Computed values

At the GGA-PBEsol level, ordered In$_{0.25}$Al$_{0.75}$ (Pm$\bar{3}$m, #221) shows an αK_T (PBEsol, 300 K) of 5.32 MPa/K.

At the GGA-PBEsol level, L12 titanium trialuminide shows an αK_T (PBEsol, 300 K) of 3.94 MPa/K.